SrYZn2Ga2 (P-3m1, no. 164)
functional: DFT-HSE06
N(E) within ~0.2 eV of EF: 0.326 states/eV per atom